First-principles data

- rhombohedral GdThSb2 in R-3m: r²SCAN+rVV10 largest atomic moment 7.09 μB, magnetisation 0.00 T, size of the spin polarisation at Fermi level 0.00 %, lead of parallel spins over the best other order -5 meV per magnetic atom
- cubic Y3GaC (210) surface in Pm-3m: r2SCAN surface energy 1.44 J/m²
- monoclinic Tl2Cu2ZrTe4 in C2/m: HSE06 theoretical band gap 0.18 eV
- tetragonal InSb2Se (210) surface in P4/mmm: PBEsol work function 4.33 eV
- tetragonal CuGa2AsTe2 in I-4m2: r2SCAN formation energy -0.36 eV per atom
- cubic YMgHg2 (110) surface in Fm-3m: r2SCAN adsorption energy of OH by r2SCAN -1.84 eV, adsorption energy of Cl by r2SCAN -2.33 eV, adsorption energy of Cl less that of OH by r2SCAN -0.486 eV
- orthorhombic Hf2CuSi4 (111) surface in Cmcm: r2SCAN work function 4.27 eV
- CrHf7Zr8O32 in I-42m: r2SCAN (remark: the magnetic order is undecided) net magnetic moment 0.04 μB per atom
- trigonal CoZnSb2 (01-11) surface in P-3m1, nonmagnetic calculation: r2SCAN work function 4.45 eV
- rhombohedral Ba3NiO4 in R-3c: r²SCAN+rVV10 bulk modulus 83 GPa
- epsilon-Cu15Si4 (111) surface: r2SCAN adsorption energy of H by r2SCAN -0.55 eV, adsorption energy of S by r2SCAN -1.78 eV, adsorption energy of H less that of S by r2SCAN 1.23 eV
- monoclinic Mg16Ge7Si8CN32 in Cm: r²SCANh theoretical band gap with spin-orbit coupling 3.77 eV, density 3.80 g/cm³, energy above competing phases 121 meV/atom
- orthorhombic Ti6NiC4 in Cmcm: r2SCAN formation energy -0.85 eV per atom
- orthorhombic VMnB3 in Cmcm: r2SCAN formation energy -0.67 eV per atom
- Hf2Zr2N3 in C2/m, dilute Sb solute: r2SCAN heat of solution of Sb 3.63 eV, heat of solution of Sb at saturation 5.48 eV, change of volume by one atom of Sb 9.2 Å³
- tetragonal HfCd8Sn4Ge3P16 in I-4: r²SCANh theoretical band gap with spin-orbit coupling 1.75 eV, density 4.86 g/cm³, energy above competing phases 44 meV/atom
- cubic In2V2O7 in Fd-3m: r²SCAN+U+rVV10 largest atomic moment 0.82 μB, magnetisation 0.20 T, lead of parallel spins over the best other order 3 meV per magnetic atom
- rock-salt zirconium monoarsenide, anion: As: r2SCAN energy of hydrolysis to AsH3 -1.05 eV per H₂O
- triclinic Hf2ON2 in P1: HSE06 theoretical least direct gap 3.27 eV, theoretical band gap with spin-orbit coupling 3.05 eV
- tetradymite (Bi14Te13S8) in R-3, bismuth-site germanium (Ge_Bi): the study of a defect in HSE06 (with r²SCAN+rVV10's lattice and size correction) defect's donor level by HSE06, below the conduction-band bottom 0.45 eV, defect's acceptor level by HSE06, above the valence-band top 0.38 eV, defect's deepest level by HSE06, from the nearer band edge 0.38 eV
- Ti2Ta3Mo4 in I4/mmm, (101) surface: r2SCAN surface energy 2.61 J/m²
- tetragonal MgCdSe2 in P-4m2, cadmium-site sodium (Na_Cd): the study of a defect (r²SCAN+rVV10, against HSE06's band edges, with one trapped carrier's self-interaction removed) defect's formation energy in mid-gap, under the growth that favours it 0.65 eV
- monoclinic PrSbO4 in P21/c: r²SCAN+rVV10 formation energy -2.60 eV per atom
- rhombohedral MgB9N in R-3m, nitrogen-site germanium (Ge_N): the study of a defect (r²SCAN, against HSE06's band edges) defect's formation energy in mid-gap, under the growth that favours it 4.51 eV, defect's formation energy in mid-gap on its cheapest site, under the growth that favours it 4.51 eV